- beta-HfMo2O8 [C2/c], -2% equibiaxial strain in (001): DD-r2SCANH+SOC theoretical minimum direct band gap 5.392 eV
- Pb2BiNbO6 [C2/m], lattice parameters set to Ba2BiNbO6 values: r2SCAN meta-GGA theoretical minimum direct band gap 2.171 eV
- In2Al3As5 [I-4m2]: DFT (PBEsol) theoretical minimum direct band gap 0.834 eV
- Cu2GaAlSeS3 [P1]: r2SCAN meta-GGA theoretical minimum direct band gap 1.509 eV
- ZnGeN2 [R-3m]: HSE06 hybrid DFT theoretical minimum direct band gap 2.358 eV [lab value: ZnGeN2 (Pna21): band gap 3.4 eV (vapor-liquid-solid grown, photoluminescence)]
- RbSnAlF6 [P1], on the lattice of CsSnAlF6: HSE06 hybrid DFT theoretical minimum direct band gap 6.101 eV
- Mg3Ga3Si2TaO14 [P321]: HSE06 hybrid DFT theoretical minimum direct band gap 5.600 eV
- Sn5Ge4Si [Imm2], pressurized to 4 GPa: HSE06 hybrid DFT (remark: doubtful) theoretical minimum direct band gap 0.283 eV
- CsRb2Ir3O6 [Cm]: DD-r2SCANH theoretical minimum direct band gap 3.885 eV
- LaScInN3 [P2/m], lattice parameters set to YScInN3 values: HISS theoretical minimum direct band gap 1.605 eV
- In2GaAlP4 [P3m1]: M06-SX theoretical minimum direct band gap 1.702 eV
- alpha-Zn2V2O7, +1% equibiaxial strain in (001): r2SCAN+D3(BJ)-ATM theoretical minimum direct band gap 2.937 eV
- AlGaSnI6 [R3], -0.5% uniaxial strain along [1-100]: r2SCAN+D3(BJ) theoretical minimum direct band gap 2.530 eV
- BeMg4Se5 [I-4]: DD-r2SCANH theoretical minimum direct band gap 4.638 eV
- Cd3Hg5S6Se2 [P3m1]: HSE06 hybrid DFT theoretical minimum direct band gap 0.445 eV, hole effective mass (harmonic mean over directions) 0.220 m_e
- CaMg2SbAs [P3m1]: r2SCAN meta-GGA theoretical minimum direct band gap 1.596 eV